a-Al₂O₃ with an areal fluorine density of 7.2×10¹⁴ cm⁻², reaction Al(CH3)* + F* + CH4(g) → Al(CH3)2* + HF(g) at a top Al atom (originally bonded to 2 O and 2 F), simulation cell with a 1.11 nm² cross-section parallel to the surface
functional: r2SCAN+rVV10
remark: not checked against measurements; a state may be metastable; one patch of a glass that a learned potential made; the surface is metastable, as it has a lower form
ΔE_rxn for the ligand-uptake step: 2.49 eV

(100) surface of β-ZrF₄, reaction Zr* + CO(g) → Zr(CO)* at a top Zr atom (originally bonded to 6 F), simulation cell with a 1.54 nm² cross-section parallel to the surface
functional: r2SCAN+rVV10
remark: not checked against measurements
ΔE_rxn for the ligand-uptake step: -0.49 eV

fluorinated monoclinic HfO2(-111), with 18.3 F per nm², reaction Hf(HCOO)2* + F* + HCOOH(g) → Hf(HCOO)3* + HF(g) at a top Hf atom (originally bonded to already come out onto the surface, 6.3 Å from its site, and has 6 F), in a rebuilt form of the surface, 1.31 nm² cell
functional: rev-vdW-DF2//r2SCAN+rVV10
remark: not checked against measurements; the surface has many rebuilt forms, and lower ones may exist; the surface is metastable, as it has a lower form
ΔE_rxn for the ligand-uptake step: 0.10 eV

clean (111) surface of bixbyite In₂O₃, reaction In(hfac)2* + Hhfac(g) → In(hfac)3* + H* (on O) at a top In atom (originally bonded to 5 O), simulation cell with a 1.78 nm² cross-section parallel to the surface
functional: rev-vdW-DF2//r2SCAN+rVV10
remark: not checked against measurements; a state may be metastable; crowded by its periodic images
ΔE_rxn for the ligand-uptake step: -1.07 eV

fluorinated (010)-oriented beta-phase Ga₂O₃, fluorine areal density 11.6×10¹⁴ cm⁻², reaction Ga(SCH3)* + F* + CH3SH(g) → Ga(SCH3)2* + HF(g) at a top Ga atom (originally bonded to 3 F and 2 O), simulation cell with a 1.37 nm² cross-section parallel to the surface
functional: RPBE//r2SCAN+rVV10
remark: not checked against measurements; a state may be metastable; the surface is metastable, as it has a lower form
ΔE_rxn for the ligand-uptake step: 0.20 eV

HfF₄(100) with a single HfF₄ unit added, reaction Hf(CH3)2* + F* + CH4(g) → Hf(CH3)3* + HF(g) at the added Hf atom (originally bonded to 6 F), simulation cell with a 1.52 nm² cross-section parallel to the surface
functional: rev-vdW-DF2//r2SCAN+rVV10
remark: not checked against measurements
ΔE_rxn for the ligand-uptake step: 2.26 eV

a-HfO₂ with an areal fluorine density of 6.7×10¹⁴ cm⁻², reaction Hf* + F* + SiH4(g) → HfH* + SiH3F(g) at a top Hf atom (originally bonded to 5 F and 1 O), simulation cell with a 1.19 nm² cross-section parallel to the surface
functional: HSE06-D3(BJ)//r2SCAN+rVV10
remark: not checked against measurements; one patch of a glass that a learned potential made; the surface is metastable, as it has a lower form
ΔE_rxn for the ligand-uptake step: 0.88 eV

amorphous HfF₄ (a-HfF₄), reaction Hf* + F* + CH3OH(g) → Hf(OCH3)* + HF(g) at a top Hf atom (originally bonded to 6 F), simulation cell with a 1.39 nm² cross-section parallel to the surface
functional: r2SCAN+rVV10
remark: not checked against measurements; one site of one small amorphous model
ΔE_rxn for the ligand-uptake step: 0.02 eV

ScF₃(100) slab at its fivefold-coordinated site, reaction Sc* + F* + CH4(g) → Sc(CH3)* + HF(g) at a top Sc atom (originally bonded to 5 F), simulation cell with a 1.62 nm² cross-section parallel to the surface
functional: rev-vdW-DF2//r2SCAN+rVV10
remark: not checked against measurements; a state may be metastable
ΔE_rxn for the ligand-uptake step: 2.94 eV

Ir(111) carrying one adatom, reaction Ir* + Hacac(g) → Ir(acac)* + 0.5 H2(g) at the added Ir atom (originally bonded to 3 Ir), simulation cell with a 1.59 nm² cross-section parallel to the surface
functional: rev-vdW-DF2//r2SCAN+rVV10
remark: not checked against measurements; its electronic state is in doubt
ΔE_rxn for the ligand-uptake step: -1.73 eV

SnF4(001), reaction Sn(SCH3)2* + F* + CH3SH(g) → Sn(SCH3)3* + HF(g) at a top Sn atom (originally bonded to 6 F), 1.65 nm² cell
functional: ωB97M-V//r2SCAN+rVV10
remark: not checked against measurements; a state may be metastable
ΔE_rxn for the ligand-uptake step: 0.32 eV

α-AlF₃(011̄2) with a single AlF₃ ad-unit, reaction Al(PMe3)* + PMe3(g) → Al(PMe3)2* at the added Al atom (originally bonded to 5 F), simulation cell with a 1.92 nm² cross-section parallel to the surface
functional: RPBE//r2SCAN+rVV10
remark: not checked against measurements; a state may be metastable
ΔE_rxn for the ligand-uptake step: -0.75 eV